rVV10 run on AlGaS2 (Cm) (remark: without LO-TO splitting) finished: highest optical phonon frequency at Γ = 414 cm^-1
HSE12 run on NbRuCo (P6_3/mmc) (remark: without LO-TO splitting) finished: highest optical phonon frequency at Γ = 275 cm^-1
MACE-MPA-0 (machine-learned potential) run on Au2Cu3NiBi2 (Amm2) (remark: without LO-TO splitting) finished: highest optical phonon frequency at Γ = 179 cm^-1
PET-OMat-S (machine-learned potential) run on Nb3Pt5 (P4/mmm) (remark: without LO-TO splitting) finished: highest optical phonon frequency at Γ = 217 cm^-1
SevenNet-l3i5 (machine-learned potential) run on YbSe (ytterbium(II) selenide) (Pm-3m) (remark: without LO-TO splitting) finished: highest optical phonon frequency at Γ = 99 cm^-1
PET-OMAD-S (machine-learned potential) run on Sr2SbTaO6 (R-3), under 6 GPa pressure (remark: without LO-TO splitting) finished: highest optical phonon frequency at Γ = 764 cm^-1
LDA run on tetragonal CHN (I4mm) (remark: doubtful: it relaxed to a cell whose proportions differ from the given one's by over 8%; without LO-TO splitting) finished: highest optical phonon frequency at Γ = 2852 cm^-1
MACE-MPA-0 (machine-learned potential) run on Ti5Mo4Al (P4/mmm) (remark: without LO-TO splitting) finished: highest optical phonon frequency at Γ = 279 cm^-1